* Mg2PSb3 (Cmc21): PBEsol formation energy 0.02 eV atom⁻¹
* C12H16Cl2AuN4O8 (P-1, No. 2): HSE06+D3(BJ) formation energy -0.09 eV atom⁻¹
* SrNiFeF7 (C2): PBE+U formation energy -3.02 eV atom⁻¹
* AgCu3Zn4 (P4/mmm): r2SCAN-L (remark: doubtful: it includes the strain energy of another functional's geometry) formation energy -0.04 eV atom⁻¹